Within transition-state theory on rev-vdW-DF2//r2SCAN+rVV10, the reaction Ru(tmm)(CO)3 → Ru(tmm)(CO)2* + CO (Ru(tmm)(CO)3 = tricarbonyl(trimethylenemethane)ruthenium) at a full inhibitor layer of pivalic acid (bound by tBuCOOH + OH* → C5H9O2* + H2O; 2.8 per nm²) on amorphous SiO2 with 4.1 OH per 100 Å² of surface (supercell area 1.45 nm², p_gas = 10 Pa) (remark: not checked against measurements; one patch of a glass that a learned potential made; the slab has a lower form; with estimated vibrations) is found to have a log10 of the net rate per site in s⁻¹, ignoring competing reactions (150 °C) of -28.2, a log10 of the net rate per site in s⁻¹, ignoring competing reactions (250 °C) of -23.1 and a log10 of the net rate per site in s⁻¹, ignoring competing reactions (350 °C) of -19.7.